DFT results

gallium mononitride, Be-on-Ga substitution complexed with interstitial Be, Cs geometry, charge q = +1
functional: RPBE at r2SCAN's lattice
shortest Be–N bond length at the defect: 1.589 angstrom
2nd-shortest Be-N bond distance at the defect site: 1.685 angstrom